First-principles data

Ra2SrV2O8 [R3m] by r²SCAN shifted to the HSE06 gap -> threshold energy for direct absorption of 1 per micrometer 5.36 eV, calculated absorption edge offset above Eg 0.03 eV, threshold energy for direct absorption of 10 per micrometer 5.46 eV, direct-transition absorption coefficient α(589 nm) 0.00 per μm, ideal solar cell efficiency η (thickness L = 0.5 μm, direct absorption) 0.0 %
tetragonal MnRbCs2F6 [No. 87] by r²SCAN+U shifted to the HSE06 gap -> threshold energy for direct absorption of 1 per micrometer 6.07 eV, calculated absorption edge offset above Eg 2.53 eV, threshold energy for direct absorption of 10 per micrometer 7.00 eV, direct-transition absorption coefficient α(589 nm) 0.00 per μm, ideal solar cell efficiency η (thickness L = 0.5 μm, direct absorption) 0.3 %
trigonal Pb2Na2Ge2O7 [No. 147] by r²SCAN shifted to the HSE06 gap -> threshold energy for direct absorption of 1 per micrometer 4.15 eV, calculated absorption edge offset above Eg 0.45 eV, threshold energy for direct absorption of 10 per micrometer 4.50 eV, direct-transition absorption coefficient α(589 nm) 0.00 per μm, ideal solar cell efficiency η (thickness L = 0.5 μm, direct absorption) 0.0 %
monoclinic chromium orthoniobate [No. 12] by r²SCAN+U shifted to the HSE06 gap -> threshold energy for direct absorption of 1 per micrometer 3.94 eV, calculated absorption edge offset above Eg 0.27 eV, threshold energy for direct absorption of 10 per micrometer 4.12 eV, direct-transition absorption coefficient α(589 nm) 0.00 per μm, ideal solar cell efficiency η (thickness L = 0.5 μm, direct absorption) 0.2 %
monoclinic PtCu2Y2Sr2BaO10 [No. 8] by r²SCAN shifted to the HSE06 gap -> threshold energy for direct absorption of 1 per micrometer 3.68 eV, calculated absorption edge offset above Eg 0.17 eV, threshold energy for direct absorption of 10 per micrometer 5.27 eV, direct-transition absorption coefficient α(589 nm) 0.00 per μm, ideal solar cell efficiency η (thickness L = 0.5 μm, direct absorption) 0.6 %
AgSCN [C2/c] by r²SCAN shifted to the HSE06 gap -> threshold energy for direct absorption of 1 per micrometer 3.76 eV, calculated absorption edge offset above Eg 0.30 eV, threshold energy for direct absorption of 10 per micrometer 4.07 eV, direct-transition absorption coefficient α(589 nm) 0.00 per μm, ideal solar cell efficiency η (thickness L = 0.5 μm, direct absorption) 0.3 %
monoclinic gadolinium orthosilicate [No. 15] by r²SCAN shifted to the HSE06 gap -> threshold energy for direct absorption of 1 per micrometer 6.35 eV, calculated absorption edge offset above Eg 0.04 eV, threshold energy for direct absorption of 10 per micrometer 6.65 eV, direct-transition absorption coefficient α(589 nm) 0.00 per μm, ideal solar cell efficiency η (thickness L = 0.5 μm, direct absorption) 0.0 %
triclinic C11H11ClN2O6S [No. 2] by r²SCAN+rVV10 shifted to the HSE06 gap -> threshold energy for direct absorption of 1 per micrometer 4.40 eV, calculated absorption edge offset above Eg 0.16 eV, threshold energy for direct absorption of 10 per micrometer 4.49 eV, direct-transition absorption coefficient α(589 nm) 0.00 per μm, ideal solar cell efficiency η (thickness L = 0.5 μm, direct absorption) 0.0 %
triclinic NaCm(SO4)2 [No. 2] by r²SCAN shifted to the HSE06 gap -> threshold energy for direct absorption of 1 per micrometer 7.09 eV, calculated absorption edge offset above Eg 0.12 eV, threshold energy for direct absorption of 10 per micrometer 9.20 eV, direct-transition absorption coefficient α(589 nm) 0.00 per μm, ideal solar cell efficiency η (thickness L = 0.5 μm, direct absorption) 0.0 %
TlBaCeBr6 [P-31c] by r²SCAN+U shifted to the HSE06 gap -> threshold energy for direct absorption of 1 per micrometer 5.89 eV, calculated absorption edge offset above Eg 1.26 eV, threshold energy for direct absorption of 10 per micrometer 7.07 eV, direct-transition absorption coefficient α(589 nm) 0.00 per μm, ideal solar cell efficiency η (thickness L = 0.5 μm, direct absorption) 0.0 %
β-strontium monouranate by r²SCAN shifted to the HSE06 gap -> threshold energy for direct absorption of 1 per micrometer 4.37 eV, calculated absorption edge offset above Eg 0.33 eV, threshold energy for direct absorption of 10 per micrometer 4.77 eV, direct-transition absorption coefficient α(589 nm) 0.00 per μm, ideal solar cell efficiency η (thickness L = 0.5 μm, direct absorption) 0.0 %
monoclinic PuEuBa2O6 [No. 14] by r²SCAN shifted to the HSE06 gap -> threshold energy for direct absorption of 1 per micrometer 3.12 eV, calculated absorption edge offset above Eg 0.00 eV, threshold energy for direct absorption of 10 per micrometer 3.13 eV, direct-transition absorption coefficient α(589 nm) 0.00 per μm, ideal solar cell efficiency η (thickness L = 0.5 μm, direct absorption) 2.7 %
rhombohedral ordered Rb0.8Na0.2I [No. 166] by r²SCAN shifted to the HSE06 gap+SOC -> threshold energy for direct absorption of 1 per micrometer 4.50 eV, calculated absorption edge offset above Eg 0.03 eV, threshold energy for direct absorption of 10 per micrometer 5.53 eV, direct-transition absorption coefficient α(589 nm) 0.00 per μm, ideal solar cell efficiency η (thickness L = 0.5 μm, direct absorption) 0.0 %
monoclinic K6I5Br [No. 12] by r²SCAN shifted to the HSE06 gap+SOC -> threshold energy for direct absorption of 1 per micrometer 4.77 eV, calculated absorption edge offset above Eg 0.06 eV, threshold energy for direct absorption of 10 per micrometer 5.84 eV, direct-transition absorption coefficient α(589 nm) 0.00 per μm, ideal solar cell efficiency η (thickness L = 0.5 μm, direct absorption) 0.0 %
FrRbH2Cl4 [I422] by r²SCAN+rVV10 shifted to the HSE06 gap -> threshold energy for direct absorption of 1 per micrometer 6.60 eV, calculated absorption edge offset above Eg 0.04 eV, threshold energy for direct absorption of 10 per micrometer 7.63 eV, direct-transition absorption coefficient α(589 nm) 0.00 per μm, ideal solar cell efficiency η (thickness L = 0.5 μm, direct absorption) 0.0 %
monoclinic Ga10PdSr3O20 [No. 12] by r²SCAN shifted to the HSE06 gap -> threshold energy for direct absorption of 1 per micrometer 4.19 eV, calculated absorption edge offset above Eg 0.36 eV, threshold energy for direct absorption of 10 per micrometer 4.51 eV, direct-transition absorption coefficient α(589 nm) 0.00 per μm, ideal solar cell efficiency η (thickness L = 0.5 μm, direct absorption) 0.0 %
tetragonal Hf2Mg2BaO7 [No. 139] by r²SCAN shifted to the HSE06 gap -> threshold energy for direct absorption of 1 per micrometer 5.69 eV, calculated absorption edge offset above Eg 0.48 eV, threshold energy for direct absorption of 10 per micrometer 6.26 eV, direct-transition absorption coefficient α(589 nm) 0.00 per μm, ideal solar cell efficiency η (thickness L = 0.5 μm, direct absorption) 0.0 %
monoclinic C13H15FN2O2 [No. 15] by r²SCAN+rVV10 shifted to the HSE06 gap -> threshold energy for direct absorption of 1 per micrometer 2.81 eV, calculated absorption edge offset above Eg 0.03 eV, threshold energy for direct absorption of 10 per micrometer 2.82 eV, direct-transition absorption coefficient α(589 nm) 0.00 per μm, ideal solar cell efficiency η (thickness L = 0.5 μm, direct absorption) 5.8 %
triclinic C10H14N2O2S [No. 2] by r²SCAN+rVV10 shifted to the HSE06 gap -> threshold energy for direct absorption of 1 per micrometer 4.83 eV, calculated absorption edge offset above Eg 0.06 eV, threshold energy for direct absorption of 10 per micrometer 4.97 eV, direct-transition absorption coefficient α(589 nm) 0.00 per μm, ideal solar cell efficiency η (thickness L = 0.5 μm, direct absorption) 0.0 %
trigonal Mg3Cd2O6H2 [No. 164] by r²SCAN+rVV10 shifted to the HSE06 gap -> threshold energy for direct absorption of 1 per micrometer 4.09 eV, calculated absorption edge offset above Eg 0.59 eV, threshold energy for direct absorption of 10 per micrometer 4.60 eV, direct-transition absorption coefficient α(589 nm) 0.00 per μm, ideal solar cell efficiency η (thickness L = 0.5 μm, direct absorption) 0.4 %
BaH2I [Amm2] by r²SCAN+rVV10 shifted to the HSE06 gap -> threshold energy for direct absorption of 1 per micrometer 4.79 eV, calculated absorption edge offset above Eg 0.73 eV, threshold energy for direct absorption of 10 per micrometer 5.03 eV, direct-transition absorption coefficient α(589 nm) 0.00 per μm, ideal solar cell efficiency η (thickness L = 0.5 μm, direct absorption) 0.0 %
monoclinic C6H24B2CrN2 [No. 15] by r²SCAN+rVV10 shifted to the HSE06 gap -> threshold energy for direct absorption of 1 per micrometer 4.49 eV, calculated absorption edge offset above Eg 0.02 eV, threshold energy for direct absorption of 10 per micrometer 6.35 eV, direct-transition absorption coefficient α(589 nm) 0.00 per μm, ideal solar cell efficiency η (thickness L = 0.5 μm, direct absorption) 0.0 %
C2H18N8O8P2 [P-1] by r²SCAN+rVV10 shifted to the HSE06 gap -> threshold energy for direct absorption of 1 per micrometer 7.10 eV, calculated absorption edge offset above Eg 0.37 eV, threshold energy for direct absorption of 10 per micrometer 7.30 eV, direct-transition absorption coefficient α(589 nm) 0.00 per μm, ideal solar cell efficiency η (thickness L = 0.5 μm, direct absorption) 0.0 %
rhombohedral Ba2KIO6 [No. 148] by r²SCAN shifted to the HSE06 gap -> threshold energy for direct absorption of 1 per micrometer 5.40 eV, calculated absorption edge offset above Eg 0.57 eV, threshold energy for direct absorption of 10 per micrometer 6.26 eV, direct-transition absorption coefficient α(589 nm) 0.00 per μm, ideal solar cell efficiency η (thickness L = 0.5 μm, direct absorption) 0.0 %